Calculated properties

According to r²SCAN+SOC, a neutral Rh vacancy in VRh3 (P63/mmc) (24-atom cell, V-rich) has an E_form of 1.98 eV.
At the SevenNet-l3i5 (machine-learned potential) level, a (100)-oriented surface of SnCuAg2Se4 (No. 121) (slab thickness = 8.5 Å) shows an E_surf of 0.39 J m-2.
According to rev-vdW-DF2, a (0001)-oriented surface of InRuMg2 (No. 194) (slab thickness = 16.7 Å) has an electronic density of states near the Fermi level (within about 0.2 eV) of 0.589 states/eV per atom.
According to r²SCAN, a (010)-oriented surface of Ni2CoTe2 (No. 72) (slab thickness = 10.4 Å) has a mean nearest-neighbor separation of 2.482 Å, a separation of the film's two opposite outermost atomic planes of 8.399 Å and a closest atom–atom distance of 2.461 Å.
According to GGA-PBEsol, a neutral Mg vacancy (V_{Mg}) in LaMg2Ca (No. 225) (32-atom cell, μi = μi(pure element)) has an E_form of 1.14 eV.
At the SOGGA level, V5Ti (No. 10) shows a mean atomic volume of 13.5 Å³/atom.
At the HSE level, a (100)-oriented slab of AlGa3Zr3 (roughly 10 angstroms thick, using the ordered phase's crystallographic axes) shows an E_vac − EF of 3.75 eV.
At the HSE level, a (100)-oriented surface of SnInCu (No. 129) (slab thickness = 11.2 Å) shows a calculated Eg of 0.00 eV.
At the DFT-LDA level, a (100)-oriented surface of Sn3Si6C (No. 44) (slab thickness = 7.8 Å) shows an E_vac − EF of 4.66 eV.
According to GGA-PBEsol, a neutral Cd vacancy (V_{Cd}) (site 1 of 4) in ordered CdSe0.25Te0.75 (No. 7) (32-atom cell, μi = μi(pure element)) (remark: doubtful) has an E_form of 2.56 eV.
At the r²SCAN+rVV10 level, In at the Mg position (In_{Mg}) (next to 1 Ir and 8 Mg) in IrMg6 (No. 63) (1 of 36 replaced) shows an electronic density of states near the Fermi level (within about 0.4 eV) of 0.416 states/eV per atom.
At the GGA-PBEsol level, SrSnS2 (Pmn21) shows a Debye temperature from elastic constants of 279.2 K.